1. orthorhombic WCo3(100) slab (Pmmn), thickness t = 8.1 Å: EAM (force field) γ_surf 1.96 J/m²
2. rhombohedral TiMoC (R3m): r2SCAN meta-GGA lattice constant a 5.960 angstrom, lattice parameter c 14.80 angstrom